Simulation summary

Compound & Space group & System & Method & Remark & Work function Φ [eV] & observed \\
\hline
CoFe & Pm-3m & (110) surface, 7.9 Å film & r²SCAN & - & 4.95 & - \\
ScBiSb2Te6 & - & neutral Bi-on-Te antisite (site 5 of 6) in a sheet, 20-atom cell & HSE & doubtful & 5.74 & - \\
rock-salt LaSb & Fm-3m & (001) surface, 13.1 Å film & GGA-PBEsol & - & 3.86 & - \\
TiTaSi2 & P-6m2 & (11-20) surface, 8.7 Å film & GGA-PBE & - & 3.14 & - \\
Fe3Sn & - & (0001) film, about 8 Å thick, with Re for the outermost Sn & GGA-PBEsol & doubtful & 4.94 & - \\
Ru2Pt & Immm & (010) surface, 5.7 Å film & BLYP & - & 4.43 & - \\
Ge2PBr & - & S substituting for Br in a sheet, 1 in 8 & GGA-PBE & doubtful & 5.58 & - \\
L10 NiFe & P4/mmm & (110) surface, 8.9 Å film & GGA-PBE & - & 4.57 & - \\
lithium iron arsenide(100) surface & P4/nmm & 7.5 Å thick film & LDA & doubtful & 4.41 & - \\
B2 IrAl & Pm-3m & (110) surface, 10.6 Å film & GGA-PBEsol & - & 5.08 & - \\
vanadium(III) oxide chloride & Pmmn & free-standing 2D crystal, 2 layers thick & RPBE & - & 5.14 & - \\
ScVSi2 & Pmc21 & (010) surface, 15.1 Å film & LDA & - & 3.42 & - \\
gallium-I(010) surface & - & 7.7 Å thick film & GGA-PBE & - & 4.27 & Ga (Cmce): work function 4.2 eV (metallic) \\
Ni2CoSi6(100) surface & I4/mmm & 3.8 Å thick film & GGA-PBEsol & - & 4.71 & - \\
gamma-molybdenum monocarbide(11-20) surface & P-6m2 & 8.8 Å thick film & GGA-PBE & - & 4.27 & MoC (phase not stated): work function 3.8 eV \\
NiMo(110) surface & P4/mmm & 7.4 Å thick film & GGA-PBEsol & - & 4.40 & - \\
NiPtGe2(010) surface & Pmc21 & 17.9 Å thick film & GGA-PBE & - & 4.69 & - \\
Sn2CuPt(11-20) surface & P-3m1 & 6.2 Å thick film & GGA-PBEsol & - & 4.36 & - \\
AgMg(110) surface & Pm-3m & 11.4 Å thick film & revPBE & - & 3.65 & - \\
antimony & - & (0001)-oriented film, ~11 Å thick, outermost Sb replaced by As & GGA-PBEsol & - & 4.95 & - \\
pyrite copper disulfide(001) surface & - & 8.6 Å thick film & GGA-PBEsol & - & 5.19 & - \\
lanthanum monosilicide(100) surface & Cmcm & 11.5 Å thick film & GGA-PBE & - & 3.38 & - \\
ThCr2Si2-type Pd2BaAs2(100) surface & - & 4.4 Å thick film & GGA-PBE & - & 3.41 & - \\
indium(III) antimonide(010) surface & Pmmn & 6.1 Å thick film & optB86b-vdW & - & 5.04 & InSb (zinc blende, F-43m): work function 4.77 eV \\
VTiO4(010) surface & Pc & 13.7 Å thick film & GGA-PBE & - & 5.33 & - \\
Sn8AuPd(010) surface & C222 & 11.5 Å thick film & LDA & - & 4.16 & - \\
NiPdGe(100) surface & P4/nmm & 3.6 Å thick film & r²SCAN & - & 4.85 & - \\
YCI & C2/m & free-standing 2D crystal, 2 layers thick & r²SCAN+D3(BJ) & - & 4.39 & - \\
AlFeCo2(110) surface & P4/mmm & 8.1 Å thick film & GGA-PBEsol & - & 4.65 & - \\
Pb2SSe & C2/m & (010) surface, 6.3 Å film & LDA & - & 4.46 & - \\
NiMoSi(110) surface & F-43m & 5.9 Å thick film & GGA-PBEsol & - & 4.81 & - \\
Hg2Mg & - & (001)-oriented film, thickness ≈ 14 Å, indices referred to the ordered cell, Pb substituted for the outermost Hg & revPBE & - & 3.49 & - \\